According to DFT-PBEsol, GeBiGaSe4 (space group I-4m2) (with the lattice vectors of GeBiSbSe4) (remark: doubtful) has a D(E) averaged from about 0.2 eV below to about 0.2 eV above EF of 0.201 states/eV per atom.
According to TPSS, InBAsP (space group Pmm2) has a D(E) averaged from about 0.2 eV below to about 0.2 eV above EF of 0.281 states/eV per atom.
According to WC, Co2NiSi6 (space group P-3m1) ((0001) plane strained biaxially by -1.5%) has a D(E) averaged from about 0.2 eV below to about 0.2 eV above EF of 0.214 states/eV per atom.
At the DFT-PBE level, La2NiZnBi4 (space group P-4m2) (4 GPa) shows a D(E) averaged from about 0.2 eV below to about 0.2 eV above EF of 0.436 states/eV per atom.
At the DFT-PBE level, Ir2PtNiSi4 (space group Amm2) shows a D(E) averaged from about 0.2 eV below to about 0.2 eV above EF of 0.281 states/eV per atom.
At the DFT (LDA) level, TiOH2 (space group P4/mmm) shows a D(E) averaged from about 0.2 eV below to about 0.2 eV above EF of 0.050 states/eV per atom.
At the DFT-PBEsol level, a 2D sheet of WReS4 shows a D(E) averaged from about 0.2 eV below to about 0.2 eV above EF of 0.489 states/eV per atom.
According to PBE+D3(BJ), In2NP (space group R3m) has a D(E) averaged from about 0.2 eV below to about 0.2 eV above EF of 0.122 states/eV per atom.
According to DFT-PBE, Nb3Ge (space group Pm-3m) has a D(E) averaged from about 0.2 eV below to about 0.2 eV above EF of 0.875 states/eV per atom.
According to vdW-DF2, TiMoCN (space group P3m1) (with the lattice vectors of ZrMoCN) has a D(E) averaged from about 0.2 eV below to about 0.2 eV above EF of 0.573 states/eV per atom and an average vF of 2.556 10⁵ m/s.
At the PBEsol+D3(BJ) level, MgCu6Zn (space group P4/mmm) (+1.6% biaxial strain parallel to (110), zero out-of-plane strain) shows a D(E) averaged from about 0.2 eV below to about 0.2 eV above EF of 0.297 states/eV per atom.
At the DFT-PBE level, NbNiSi (space group F-43m) ((111) plane strained biaxially by -0.75%) shows a D(E) averaged from about 0.2 eV below to about 0.2 eV above EF of 0.950 states/eV per atom, an average vF of 3.089 10⁵ m/s, an E_strain of 1.526 meV/atom and an average in-plane normal stress (+ tensile, − compressive) of -2.186 GPa.
At the DFT-PBE level, L10 NiFe (space group P4/mmm) shows a D(E) averaged from about 0.2 eV below to about 0.2 eV above EF of 0.637 states/eV per atom, an average vF of 4.637 10⁵ m/s, a spin polarization near the Fermi level of -46.49 % and a maximum local spin moment of 2.658 μB. In the lab, Fe0.5Ni0.5 (alloy, Fm-3m) shows an ordered moment of 2.54 μB (single crystal, for Fe, 300 K, disordered, neutron scattering).
At the r²SCAN+rVV10 level, Sc3FeC4 (space group Immm) shows a D(E) averaged from about 0.2 eV below to about 0.2 eV above EF of 0.339 states/eV per atom, a spin polarization near the Fermi level of -6.17 % and a maximum local spin moment of 1.136 μB.
At the DFT-PBEsol level, RbLiAu2 (space group P4/mmm) (8 GPa) shows a D(E) averaged from about 0.2 eV below to about 0.2 eV above EF of 0.237 states/eV per atom.
At the DFT-PBEsol level, InGaBi2 (space group P3m1) shows a D(E) averaged from about 0.2 eV below to about 0.2 eV above EF of 0.100 states/eV per atom.
At the DFT-PBEsol level, Hf2CAl (space group Imm2) shows a D(E) averaged from about 0.2 eV below to about 0.2 eV above EF of 0.594 states/eV per atom and an average vF of 2.927 10⁵ m/s.
According to rSCAN, PtCo3Ge2Si2 (space group Pm) (at 3 GPa) (remark: doubtful: the average over energy may be far from the value at the Fermi level itself, and can even change the other way) has a D(E) averaged from about 0.2 eV below to about 0.2 eV above EF of 0.345 states/eV per atom.
According to AM05, RuNi (space group R-3m) ((0001) plane strained biaxially by -0.75%) has a D(E) averaged from about 0.2 eV below to about 0.2 eV above EF of 1.382 states/eV per atom and an average vF of 3.534 10⁵ m/s.
According to DFT-PBEsol, CdAgCu (space group Imma) has a D(E) averaged from about 0.2 eV below to about 0.2 eV above EF of 0.344 states/eV per atom.
According to revPBE, Hf3P2S3 (space group P-62m) has a D(E) averaged from about 0.2 eV below to about 0.2 eV above EF of 0.140 states/eV per atom.
At the AM05 level, PdReSe2Te2 (space group Pm) (on the lattice of PtReSe2Te2) shows a D(E) averaged from about 0.2 eV below to about 0.2 eV above EF of 0.572 states/eV per atom.
According to DFT-PBE, RuPdGe (space group P4/nmm) ((001) plane strained biaxially by -1.5%) has a D(E) averaged from about 0.2 eV below to about 0.2 eV above EF of 1.244 states/eV per atom, a spin polarization near the Fermi level of -0.14 %, a maximum local spin moment of 0.283 μB, an E_strain of 2.232 meV/atom and an average in-plane normal stress (+ tensile, − compressive) of -0.940 GPa.
At the DFT-PBE level, CaCuO2 (space group P4/mmm) shows a D(E) averaged from about 0.2 eV below to about 0.2 eV above EF of 0.172 states/eV per atom and an average vF of 6.755 10⁵ m/s.